Simulation summary

Within r²SCAN+U, a neutral O vacancy in Ba6La3Cu6Ta3O25 (space group Cmmm) (O-rich) is found to have a ΔE_f of -0.27 eV. A neutral V_{Ir} center in MgIr8Ga7 (space group Pm-3m, #221) (Ir-rich chemical potentials) was studied in DFT-r2SCAN, where its ΔE_f equals 0.39 eV. A neutral V_{N} center in Zr13Nb3N16 (space group Pm-3m, #221) (N-rich chemical potentials) was studied in DFT-PBEsol, where its ΔE_f equals 1.14 eV. A neutral V_{S} center in Chevrel-phase ThMo6S8 (S-rich chemical potentials) was studied in DFT-r2SCAN, where its ΔE_f equals 3.62 eV. Within r²SCAN+rVV10, a neutral V_{Te} center in KYZnTe3 (space group Cmcm, #63) (Te-rich chemical potentials) is found to have a ΔE_f of 2.83 eV. Within r²SCAN+rVV10, a neutral Hg vacancy in Hf6AgHg (space group Pm-3) (Hg-rich) is found to have a ΔE_f of 3.82 eV. A neutral V_{S} center in SrPbS2 (space group I4_1/amd, #141) (S-rich chemical potentials) was studied in r²SCAN+rVV10, where its ΔE_f equals 3.69 eV. A neutral V_{O} center in CaPtSiO5 (space group C2/c, #15) (O-rich chemical potentials) was studied in DFT-r2SCAN, where its ΔE_f equals 2.31 eV. A neutral V_{W} center in YMgWO5 (space group Pbam, #55) (W-rich chemical potentials) was studied in DFT-r2SCAN, where its ΔE_f equals 3.17 eV. A neutral V_{O} center in Sc3InO6 (space group R3, #146) (O-rich chemical potentials) was studied in DFT-r2SCAN, where its ΔE_f equals 5.08 eV. A neutral N vacancy in MgMnW3N5 (space group P63mc) (N-rich) was studied in DFT-r2SCAN, where its ΔE_f equals 0.17 eV. A neutral Bi vacancy in Y5Ag2Bi (space group I4/mcm) (Bi-rich) was studied in DFT-r2SCAN, where its ΔE_f equals 3.78 eV. Within r²SCAN+rVV10, a neutral V_{Se} center in AgZnGaSe3 (space group Cm, #8) (Se-rich chemical potentials) is found to have a ΔE_f of 1.87 eV. Within DFT-r2SCAN, a neutral Al vacancy in MgAl28O42 (space group R3) (Al-rich) is found to have a ΔE_f of 0.09 eV. Within DFT-r2SCAN, a neutral S vacancy in NaScHf2S6 (space group P-31m) (S-rich) is found to have a ΔE_f of 4.47 eV. Within DFT-HSE06, a neutral V_{O} center in gallium borate (space group P6_322, #182) (O-rich chemical potentials) is found to have a ΔE_f of 6.01 eV. A neutral V_{N} center in Hf2Ti2N3 (space group C2/m, #12) (N-rich chemical potentials) was studied in DFT-r2SCAN, where its ΔE_f equals 3.94 eV. Within DFT-r2SCAN, a neutral V_{O} center in LaIn5(BO3)6 (space group P-3, #147) (O-rich chemical potentials) is found to have a ΔE_f of 5.46 eV. Within r²SCANh, a neutral V_{Si} center in Si3C3H4 (space group Imm2, #44) (Si-rich chemical potentials) is found to have a ΔE_f of 0.22 eV. Within r²SCAN+rVV10, a neutral V_{Se} center in HgHfSe2 (space group P-3m1, #164) (Se-rich chemical potentials) is found to have a ΔE_f of 3.73 eV. A neutral V_{O} center in Pb4Ir3WO14 (space group R-3m, #166) (O-rich chemical potentials) was studied in DFT-r2SCAN, where its ΔE_f equals -0.88 eV. Within DFT-r2SCAN, a neutral V_{Al} center in Mn5Al2B2 (space group Cmce, #64) (Al-rich chemical potentials) is found to have a ΔE_f of 2.03 eV. A neutral v_{O} center in In2VO4(AsO4) (space group Amm2, #38) (O-rich chemical potentials) was studied in B3LYP, where its ΔE_f equals 2.07 eV. A neutral V_{Pd} center in PdIn2 (space group Im-3m, #229) (Pd-rich chemical potentials) was studied in DFT-r2SCAN, where its ΔE_f equals -0.26 eV. A neutral V_{C} center in hexagonal tungsten carbide (space group P-6m2, #187) (C-rich chemical potentials) was studied in DFT-r2SCAN, where its ΔE_f equals 2.61 eV. A neutral V_{O} center in Gd2Pd2O7 (space group Imma, #74) (O-rich chemical potentials) was studied in DFT-r2SCAN, where its ΔE_f equals 2.00 eV. A neutral N vacancy in Hf5SnN8 (space group C2/m) (N-rich) was studied in DFT-r2SCAN, where its ΔE_f equals 2.38 eV. Within r²SCAN+rVV10, a neutral V_{Se} center in Cs2HgSe (space group Fm-3m, #225) (Se-rich chemical potentials) is found to have a ΔE_f of 3.73 eV. Within r²SCAN+rVV10, a neutral V_{Sn} center in PbSnTe2 (space group R-3m, #166) (Sn-rich chemical potentials) is found to have a ΔE_f of 0.70 eV. A neutral v_{O} center in Al2VO4 (space group Imma, #74) (O-rich chemical potentials) was studied in DFT-r2SCAN, where its ΔE_f equals 5.79 eV. Within r²SCAN+rVV10, a neutral V_{S} center in K3Sr16Sm5As2S22 (space group C2/m, #12) (S-rich chemical potentials) is found to have a ΔE_f of 5.09 eV. Within r²SCAN+U, a neutral O vacancy in NiO2 (space group R-3m) (O-rich) is found to have a ΔE_f of 1.83 eV.